Simulation summary

compound; symmetry; functional; DOS at E_F with SOC [per eV per atom]; atomization energy per atom with SOC [eV per atom]
Zr2CoPt3Si4; P-4m2; r2SCAN; 0.17; 5.93